Simulation summary

At the LAK ΔSCF on r2SCAN geometries level, an O atom (neighbours Ga at 1.84 Å (which has 4 O), Ga at 1.89 Å (4 O), Zn at 2.01 Å (5 O); 2.53 Å from the defect) at an O vacancy holding one H (charge -1; as H on metal; the missing O was bonded to 2 In and 1 Ga; nearest metals In at 1.6 Å, In at 2.0 Å, In at 2.9 Å, In at 3.5 Å and Ga at 3.5 Å) in low-density amorphous InGaZnO₄ (5.24 g/cm³) (remark: not checked against measurements; a learned potential made the glass; metals trap two of the electrons, and in HSE06 such forms are almost never as stable as charge +1; without the cell's charged background, about 0.2 eV higher per unit of positive charge) shows an O 1s core-level binding energy shift relative to the O average in the defect-free film of 0.21 eV.